Calculated properties

* NaLaZr2O6 (space group Imm2), +2% uniaxial strain along [010], other dimensions held: PBEsol energy relative to the unstrained cell 4.058 meV/atom, uniaxial stress, positive in tension 5.147 GPa
* PbCdSeTe (space group R3m), -0.8% uniaxial strain along [0001]: LDA energy relative to the unstrained cell 0.253 meV/atom, uniaxial stress, positive in tension -0.385 GPa
* Hf2VN3 (space group P-3m1), +1.2% biaxial strain in the (11-20) plane: MACE-MPA-0 (machine-learned potential) energy relative to the unstrained cell 4.128 meV/atom, mean in-plane stress, positive in tension 5.021 GPa
* In3AlN4 (space group Pm), +2% uniaxial strain along [100], other dimensions held: PBEsol energy relative to the unstrained cell 4.407 meV/atom, uniaxial stress, positive in tension 5.178 GPa
* zabuyelite (Li2CO3) (space group C2/c), -1.5% biaxial strain in the (100) plane: PBE+D4 energy relative to the unstrained cell 1.438 meV/atom, mean in-plane stress, positive in tension -1.548 GPa
* Mg2TiSnO6 (space group R3), -3.6% biaxial strain in the (10-10) plane: PET-MAD-S 1.6 (machine-learned potential) energy relative to the unstrained cell 26.87 meV/atom, mean in-plane stress, positive in tension -11.47 GPa
* HfWTi2O8 (space group Pmmm), +0.8% biaxial strain in the (001) plane: PET-OMat-S (machine-learned potential) energy relative to the unstrained cell 2.460 meV/atom, mean in-plane stress, positive in tension 4.120 GPa
* GaAl3N4 (space group Pm), +3.6% uniaxial strain along [100], other dimensions held: PET-OMAD-S (machine-learned potential) energy relative to the unstrained cell 14.89 meV/atom, uniaxial stress, positive in tension 12.19 GPa
* MoCrC2 (space group P63/mmc), -2% biaxial strain in the (0001) plane: PBEsol energy relative to the unstrained cell 17.07 meV/atom, mean in-plane stress, positive in tension -15.10 GPa
* MnFePtNi9 (space group P4mm), +2% biaxial strain in the (110) plane, other dimensions held: SevenNet-0 (machine-learned potential) energy relative to the unstrained cell 12.06 meV/atom, mean in-plane stress, positive in tension 8.058 GPa
* Zn5SSe3Te (space group Imm2), -1.5% biaxial strain in the (001) plane: Stillinger-Weber (force field) energy relative to the unstrained cell 3.834 meV/atom, mean in-plane stress, positive in tension -1.746 GPa
* InBi3Te3 (space group R3m), +3% biaxial strain in the (0001) plane: PBE+D3(BJ) energy relative to the unstrained cell 4.262 meV/atom, mean in-plane stress, positive in tension 0.545 GPa
* ZrAl2Sn (space group Pmm2), +2% uniaxial strain along [100]: PET-OMat-S (machine-learned potential) energy relative to the unstrained cell 3.432 meV/atom, uniaxial stress, positive in tension 1.806 GPa
* Cu2H2OS (space group Pm), +1.6% biaxial strain in the (001) plane: MACE-MPA-0 (machine-learned potential) energy relative to the unstrained cell 0.952 meV/atom, mean in-plane stress, positive in tension 0.718 GPa
* CsI (space group Fm-3m), -3% biaxial strain in the (001) plane: MACE-MPA-0 (machine-learned potential) energy relative to the unstrained cell 9.992 meV/atom, mean in-plane stress, positive in tension -0.984 GPa
* ZnInGaTe4 (space group C2), +3% biaxial strain in the (001) plane, other dimensions held: r2SCAN (remark: doubtful) energy relative to the unstrained cell 12.67 meV/atom
* W2GeSi3 (space group Amm2), -2.25% biaxial strain in the (001) plane: MACE-MPA-0 (machine-learned potential) energy relative to the unstrained cell 27.84 meV/atom, mean in-plane stress, positive in tension -14.81 GPa
* Cs2Tl2BrCl5 (space group I4mm), -2.4% uniaxial strain along [100]: PET-OMAD-S (machine-learned potential) energy relative to the unstrained cell 0.816 meV/atom, uniaxial stress, positive in tension -0.310 GPa
* PdNi7 (space group P2/m), -1.5% biaxial strain in the (001) plane: MEAM (force field) energy relative to the unstrained cell 6.753 meV/atom, mean in-plane stress, positive in tension -6.529 GPa
* NaCl-type erbium antimonide, +1% biaxial strain in the (111) plane: SevenNet-l3i5 (machine-learned potential) energy relative to the unstrained cell 1.299 meV/atom, mean in-plane stress, positive in tension 0.717 GPa
* IrSnO4 (space group Cmmm), +3% biaxial strain in the (100) plane: PBE (remark: doubtful) energy relative to the unstrained cell 30.89 meV/atom
* CuPt-ordered InGaSb2 (space group R3m), -0.75% biaxial strain in the (0001) plane: PBE energy relative to the unstrained cell 1.098 meV/atom, mean in-plane stress, positive in tension -0.671 GPa
* SrNbO3 (space group P4/mbm), -0.8% uniaxial strain along [001]: PET-OMat-S (machine-learned potential) energy relative to the unstrained cell 0.753 meV/atom, uniaxial stress, positive in tension -2.174 GPa
* Cd2In3GaO8 (space group R-3m), -0.8% biaxial strain in the (0001) plane: MACE-MPA-0 (machine-learned potential) energy relative to the unstrained cell 1.362 meV/atom, mean in-plane stress, positive in tension -1.992 GPa
* L1₁-ordered PtCu, -1% biaxial strain in the (0001) plane: MEAM (force field) (remark: doubtful: it relaxed to a cell whose proportions differ from the given one's by over 8%) energy relative to the unstrained cell 2.948 meV/atom, mean in-plane stress, positive in tension -3.517 GPa
* CoAl3 (space group P4/mmm), +1.6% biaxial strain in the (001) plane: MEAM (force field) energy relative to the unstrained cell 4.305 meV/atom, mean in-plane stress, positive in tension 2.986 GPa
* 27R-silicon carbide (space group R3m), +2.4% biaxial strain in the (0001) plane: EDIP (force field) energy relative to the unstrained cell 18.31 meV/atom, mean in-plane stress, positive in tension 11.44 GPa
* WMoSe4 (space group P-6m2), +1.2% biaxial strain in the (0001) plane: GFN1-xTB (tight binding) energy relative to the unstrained cell 3.083 meV/atom, mean in-plane stress, positive in tension 2.052 GPa
* CoNiAl (space group P3m1), -2.25% biaxial strain in the (10-10) plane, other dimensions held: MACE-MPA-0 (machine-learned potential) energy relative to the unstrained cell 15.84 meV/atom, mean in-plane stress, positive in tension -10.04 GPa
* nickel diantimonide (NiSb2) (space group Pnnm), +1.2% biaxial strain in the (001) plane: PBE (remark: doubtful) energy relative to the unstrained cell 3.155 meV/atom
* SnSiO4 (space group Cmmm), +0.5% uniaxial strain along [100]: LDA energy relative to the unstrained cell 0.300 meV/atom, uniaxial stress, positive in tension 2.151 GPa
* wurtzite indium nitride (space group P63mc), -2.25% biaxial strain in the (0001) plane: PBEsol energy relative to the unstrained cell 13.29 meV/atom, mean in-plane stress, positive in tension -6.033 GPa